{"formula": "Ca₃IrO₆", "sg": "R3̄", "xc": "r²SCAN", "density [g/cm³]": 4.91, "energy above competing phases [meV/atom]": -48, "cohesive energy [eV/atom]": 5.41}
{"formula": "NaSb₃O₄Br₂", "sg": "Amm2", "xc": "r²SCAN+rVV10", "density [g/cm³]": 5.73, "energy above competing phases [meV/atom]": 12, "cohesive energy [eV/atom]": 3.82}
{"formula": "MgAl₂SiN₄", "sg": "I4̄2m", "xc": "r²SCAN", "density [g/cm³]": 3.21, "energy above competing phases [meV/atom]": 43, "cohesive energy [eV/atom]": 5.55}
{"formula": "CaCd₂O₃", "sg": "Immm", "xc": "r²SCAN", "density [g/cm³]": 6.55, "energy above competing phases [meV/atom]": -1, "cohesive energy [eV/atom]": 4.04}